Q: What does PBEsol+DMFT give for CoAg3Cu4 (R3m)?
A: The largest lasting moment of a d shell in the paramagnet is 1.261 μB and the largest instantaneous moment of a d shell is 1.737 μB.

Task: estimate the PBEsol+DMFT result for a chromium-for-germanium substitution in kesterite-type ZnCu$_2$GeTe$_4$ (1/4 substitution).
Answer: largest lasting moment of a d shell in the paramagnet 4.037 μB and largest instantaneous moment of a d shell 4.179 μB

Q: What does PBEsol+DMFT give for PdCs$_2$Sb$_2$ (Cmcm, orthorhombic)?
A: The largest lasting moment of a d shell in the paramagnet is 0.000 μB and the largest instantaneous moment of a d shell is 0.636 μB.

Q: What does PBEsol+DMFT give for the (110) facet of CsCl-type CoZr (film thickness 11.1 Å) (remark: not the ground state)?
A: The largest lasting moment of a d shell in the paramagnet is 0.481 μB, the largest instantaneous moment of a d shell is 1.523 μB and the mass enhancement of the quasiparticles is 1.542.

Q: What does PBEsol+DMFT give for the (111) facet of L12-ordered Pt$_3$Co (film thickness 6.6 Å)?
A: The largest lasting moment of a d shell in the paramagnet is 1.881 μB and the largest instantaneous moment of a d shell is 2.031 μB.

Task: estimate the PBEsol+DMFT result for ZrHfCr$_2$N$_4$ (R3m, rhombohedral).
Answer: largest lasting moment of a d shell in the paramagnet 2.460 μB and largest instantaneous moment of a d shell 2.791 μB

Q: What does PBEsol+DMFT give for the (11-20) surface of Ti4CrAlN2 (P-6m2) (5.9 Å film)?
A: The largest lasting moment of a d shell in the paramagnet is 4.289 μB and the largest instantaneous moment of a d shell is 4.393 μB.

Task: estimate the PBEsol+DMFT result for the (110) surface of Cs2RuCl6 (Fm-3m) (7.2 Å film).
Answer: largest lasting moment of a d shell in the paramagnet 1.750 μB and largest instantaneous moment of a d shell 2.131 μB

Task: estimate the PBEsol+DMFT result for Ir$_6$Co$_2$Rh (Immm, orthorhombic).
Answer: largest lasting moment of a d shell in the paramagnet 0.375 μB, largest instantaneous moment of a d shell 1.539 μB and mass enhancement of the quasiparticles 1.272

Task: estimate the PBEsol+DMFT result for CsCl-type RuV.
Answer: largest lasting moment of a d shell in the paramagnet 0.434 μB, largest instantaneous moment of a d shell 1.887 μB and mass enhancement of the quasiparticles 1.370

Q: What does PBEsol+DMFT give for a nickel-for-copper substitution in chalcopyrite AlCuSe$_2$ (with 25% nickel)?
A: The largest lasting moment of a d shell in the paramagnet is 0.954 μB and the largest instantaneous moment of a d shell is 1.033 μB.

Q: What does PBEsol+DMFT give for As substituting for Al (12-fold site) in Mn3Al10 (P63/mmc) (1 in 20)?
A: The largest lasting moment of a d shell in the paramagnet is 0.632 μB and the largest instantaneous moment of a d shell is 1.989 μB.

Task: estimate the PBEsol+DMFT result for a fluorine-for-oxygen substitution (3-fold site) in Ni$_5$O$_8$ (R$\bar{3}$m, rhombohedral) (1/16 substitution).
Answer: largest lasting moment of a d shell in the paramagnet 1.746 μB and largest instantaneous moment of a d shell 1.839 μB

Task: estimate the PBEsol+DMFT result for FeHfGe (I4/mmm, tetragonal).
Answer: largest lasting moment of a d shell in the paramagnet 1.224 μB, largest instantaneous moment of a d shell 2.054 μB and mass enhancement of the quasiparticles 2.642

Task: estimate the PBEsol+DMFT result for a tin-for-vanadium substitution in VLiSe$_2$ (R3m, rhombohedral) (1/7 substitution).
Answer: largest lasting moment of a d shell in the paramagnet 1.680 μB and largest instantaneous moment of a d shell 2.379 μB

Task: estimate the PBEsol+DMFT result for Co$_8$W (I4/mmm, tetragonal).
Answer: largest lasting moment of a d shell in the paramagnet 0.552 μB and largest instantaneous moment of a d shell 1.563 μB

Q: What does PBEsol+DMFT give for the (10$\bar{1}$0) facet of CrLiCs$_2$Br$_6$ (P$\bar{3}$m1, trigonal) (film thickness 6.4 Å)?
A: The largest lasting moment of a d shell in the paramagnet is 3.163 μB and the largest instantaneous moment of a d shell is 3.332 μB.

Q: What does PBEsol+DMFT give for the (100) surface of BaPd2InGe (P4/nmm) (9.0 Å film)?
A: The largest lasting moment of a d shell in the paramagnet is 0.019 μB, the largest instantaneous moment of a d shell is 0.704 μB and the mass enhancement of the quasiparticles is 1.007.

Q: What does PBEsol+DMFT give for 2H-BaNiO3 (P63/mmc)?
A: The largest lasting moment of a d shell in the paramagnet is 0.017 μB and the largest instantaneous moment of a d shell is 1.177 μB.

Q: What does PBEsol+DMFT give for an arsenic-for-nickel substitution in L10 PtNi (with 25% arsenic)?
A: The largest lasting moment of a d shell in the paramagnet is 0.392 μB and the largest instantaneous moment of a d shell is 1.050 μB.

Task: estimate the PBEsol+DMFT result for the (010) surface of CoIn2 (Fddd) (4.7 Å film).
Answer: largest lasting moment of a d shell in the paramagnet 0.527 μB, largest instantaneous moment of a d shell 1.473 μB and mass enhancement of the quasiparticles 1.745

Task: estimate the PBEsol+DMFT result for a (0001) film of Au$_3$Mn (≈9 Å thick, Au → Cu substitution at the outermost Au sites).
Answer: largest lasting moment of a d shell in the paramagnet 3.946 μB and largest instantaneous moment of a d shell 4.003 μB

Q: What does PBEsol+DMFT give for V5Se4 (I4/m)?
A: The largest lasting moment of a d shell in the paramagnet is 0.304 μB and the largest instantaneous moment of a d shell is 1.901 μB.

Q: What does PBEsol+DMFT give for the neutral boron interstitial in Au$_4$Pd$_4$Cr (I4/mmm, tetragonal) (27 atoms/cell) (remark: not the ground state)?
A: The largest lasting moment of a d shell in the paramagnet is 4.322 μB and the largest instantaneous moment of a d shell is 4.409 μB.

Q: What does PBEsol+DMFT give for a lead-for-zirconium substitution (site 1 of 4) in MoZr$_4$HfN$_6$ (P3m1, trigonal) (1/16 substitution)?
A: The largest lasting moment of a d shell in the paramagnet is 0.195 μB and the largest instantaneous moment of a d shell is 1.701 μB.

Q: What does PBEsol+DMFT give for a (010) film of Zn$_5$Co$_6$Hf (around 12 Å thick, {110} surface in the parent cubic setting, substitutional Li on the outermost Zn sites)?
A: The largest lasting moment of a d shell in the paramagnet is 0.753 μB, the largest instantaneous moment of a d shell is 1.517 μB and the mass enhancement of the quasiparticles is 2.058.

Q: What does PBEsol+DMFT give for the (110) surface of RhGaO4 (I41md) (11.2 Å film)?
A: The largest lasting moment of a d shell in the paramagnet is 0.432 μB, the largest instantaneous moment of a d shell is 1.503 μB and the mass enhancement of the quasiparticles is 1.251.

Task: estimate the PBEsol+DMFT result for FeMnCaGe$_2$ (I$\bar{4}$m2, tetragonal).
Answer: largest lasting moment of a d shell in the paramagnet 2.377 μB and largest instantaneous moment of a d shell 2.860 μB

Task: estimate the PBEsol+DMFT result for Sn$_2$Fe (Fmmm, orthorhombic).
Answer: largest lasting moment of a d shell in the paramagnet 1.431 μB and largest instantaneous moment of a d shell 2.138 μB

Q: What does PBEsol+DMFT give for a neutral P vacancy in RbMnP (P4/nmm) (24-atom cell)?
A: The largest lasting moment of a d shell in the paramagnet is 2.887 μB and the largest instantaneous moment of a d shell is 3.188 μB.

Task: estimate the PBEsol+DMFT result for a (110) film of Al$_2$MnV (≈12 Å thick, Al → Ga substitution at the outermost Al sites).
Answer: largest lasting moment of a d shell in the paramagnet 1.761 μB, largest instantaneous moment of a d shell 2.552 μB and mass enhancement of the quasiparticles 2.309

Q: What does PBEsol+DMFT give for an oxygen-for-nitrogen substitution in PdCr$_3$N (Pm$\bar{3}$m, cubic) (with 25% oxygen) (remark: not the ground state)?
A: The largest lasting moment of a d shell in the paramagnet is 1.298 μB and the largest instantaneous moment of a d shell is 2.432 μB.